Calculated properties

At the G0W0 with spin-orbit coupling level, Lu14Si14O47 (space group C2/m) shows a theoretical bandgap energy of 6.32 eV. At the r²SCAN+rVV10 level, Li3B2N2 (space group Immm, orthorhombic) shows a compression modulus of 129 GPa. According to r2SCAN meta-GGA, MgCoGa2 (space group I4/mmm) has an E_form of 0.01 eV/atom. According to r2SCAN meta-GGA, the (100) surface of Ni3InN (space group Pm-3m) has an adsorption energy of intact CO2 (r²SCAN) of -0.07 eV. According to r2SCAN meta-GGA, the ScHfSi2 (110) surface (space group Amm2, orthorhombic) has a WF of 4.10 eV. At the r²SCAN+rVV10 level, ZrTiHSe (space group P4/nmm, tetragonal) shows a volume per atom of 15.2 Å³ per atom. At the r²SCAN+rVV10 level, the PtTe4 (001) surface (space group P2/m, monoclinic) shows a WF of 4.69 eV. At the HSE06+D3 level, BiMgAsIBr (space group R3m, rhombohedral) shows a theoretical direct band gap of 1.46 eV, a theoretical band gap with SOC of 1.09 eV, a ρ_calc of 5.82 g/cm3 and a signed distance to the hull of all other phases (positive above) of 103 meV/atom. At the r2SCAN meta-GGA level, the Ir5Au2Ga5 (001) surface (space group P4mm, tetragonal) shows a surface formation energy of 0.96 J m⁻². According to r2SCAN meta-GGA, the (21-1) surface of Pd5PtSnSi2 (space group Pm) (remark: on the PtSi side of (21−1), nearest to Pt and Si) has an Ea(CO2(g) dissociative adsorption, r2SCAN) of 0.62 eV, a dissociation barrier of adsorbed CO2 (r2SCAN) of 0.48 eV and an E_ads(dissociated CO2, adjacent fragments, r2SCAN) of -0.68 eV. According to the study of adsorption in the RPA (on RPBE's orbitals and structures), the Ca8Ni3Au5 (001) surface (space group Cmm2, orthorhombic) (sites: 2) has an E_top − E_other for CO (RPA, most favorable other site) of 0.06 eV. At the GGA-PBEsol level, Hf3Sn2B4 (space group P-6m2, hexagonal) shows a ρ_calc of 10.76 g/cm3, a signed distance to the hull of all other phases (positive above) of 46 meV/atom and a DOS at the Fermi level of 0.16 per eV per atom. At the r²SCAN+rVV10 level, RbTi4TaO2N4 (space group P63/mmc) shows a modulus of rigidity of 142 GPa and an elastic modulus (E) of 352 GPa. According to r2SCAN meta-GGA, the (100) surface of TiSi17N24 (space group Pm) (remark: may be polar) has a surface formation energy of 2.04 J m⁻². At the r²SCAN+rVV10 level, RbBa2BiO (space group P4/mmm, tetragonal) shows a ρ_calc of 6.05 g/cm3 and a cohesive energy of 3.79 eV/atom. At the r2SCAN meta-GGA level, the SrPtSb (11-21) surface (space group P-6m2, hexagonal) shows a surface formation energy of 0.84 J m⁻².